Calculated properties

Calculations on the (11-20) surface of Ge3SeTe2 (space group P3m1) (8.2 Å film) with LAK (remark: doubtful: it includes the strain energy of another functional's geometry) yield a surface energy of 0.17 J m⁻².

With MACE-MPA-0 (machine-learned potential), we obtain for a (100) slab of tetragonal Mg2Cd3Te5 (space group I-4m2) (9.2 Å film) a surface energy of 0.22 J m⁻².

Calculations on a (001) slab of orthorhombic VAlF5 (space group Immm) (3.8 Å film) with HSEsol (remark: doubtful: it includes the strain energy of another functional's geometry) yield a surface energy of 1.15 J m⁻².

Calculations on a (100) slab of tetragonal MgAgZn2 (space group I-4m2) (6.1 Å film) with DFT-r2SCAN (remark: doubtful: the cell's symmetry or starting geometry may have kept it from a lower structure) yield a surface energy of 0.96 J m⁻².

Calculations on a (010) slab of monoclinic Pd4CuSn (space group C2/m) (8.6 Å film) with PET-MAD-S 1.6 (machine-learned potential) yield a surface energy of 1.63 J m⁻².

Calculations on a (100) slab of tetragonal Au4In2SnSb (space group I4/mmm) (11.2 Å film) with MACE-MPA-0 (machine-learned potential) yield a surface energy of 0.32 J m⁻².

Calculations on a (11-20) slab of rhombohedral MgBiO3 (space group R-3) (11.1 Å film) with DFT (LDA) (remark: doubtful: it includes the strain energy of another functional's geometry) yield a surface energy of 1.06 J m⁻².

With DFT-PBEsol, we obtain for the (001) surface of Ti5Ir6Zn (space group Immm) (6.2 Å film) a surface energy of 2.69 J m⁻².

With HISS, we obtain for the (101) surface of WSi (space group P4/nmm) (11.0 Å film) (remark: doubtful: it includes the strain energy of another functional's geometry) a surface energy of 3.00 J m⁻².

Calculations on a (100) slab of tetragonal Cu2InAlS4 (space group I-42m) (5.4 Å film) with DFT-r2SCAN yield a surface energy of 0.86 J m⁻².

Calculations on a (010) slab of orthorhombic Mg3S2Se (space group Immm) (10.6 Å film) with r²SCAN+D4 (remark: doubtful: it includes the strain energy of another functional's geometry) yield a surface energy of 0.56 J m⁻².

With DFT (LDA), we obtain for a (010) slab of monoclinic CaAu3Sn3 (space group P21/m) (9.4 Å film) (remark: doubtful: it includes the strain energy of another functional's geometry) a surface energy of 0.86 J m⁻².

Calculations on a (100) slab of monoclinic Pd2InSb (space group P21/c) (7.9 Å film) with SevenNet-l3i5 (machine-learned potential) yield a surface energy of 0.91 J m⁻².

Calculations on a (010) slab of orthorhombic Rb2AgNbS4 (space group Fddd) (13.5 Å film) with PET-MAD-S 1.6 (machine-learned potential) yield a surface energy of 0.25 J m⁻².

With DFT-r2SCAN, we obtain for a (001) slab of monoclinic La5Ga2 (space group C2/c) (4.3 Å film) (remark: doubtful: it includes the strain energy of another functional's geometry) a surface energy of 0.95 J m⁻².

With DFT-r2SCAN, we obtain for a (100) slab of monoclinic W7Mo5 (space group C2/m) (13.3 Å film) a surface energy of 3.27 J m⁻².